Computed values

When the (110) surface of Fe8Si in I4/mmm (10.3 Å film) is calculated with vdW-DF-cx (remark: doubtful: it includes the strain energy of another functional's geometry), the γ_surf is 3.55 J m⁻². We ran HSE06 on the Ca5Au2(0 0 1) surface in C2/c (3.8 Å thick) (remark: doubtful: it includes the strain energy of another functional's geometry) and found that its γ_surf is 0.57 J m⁻². We ran PET-OMAD-S (machine-learned potential) on the (11-20) surface of SrCaZn2Sn2 in P3m1 (7.0 Å film) and found that its γ_surf is 0.78 J m⁻². When the ordered Ta0.6Nb0.4W(1 1 0) surface in P2/m (4.7 Å thick) is calculated with HSE06 (remark: doubtful: it includes the strain energy of another functional's geometry), the γ_surf is 3.39 J m⁻².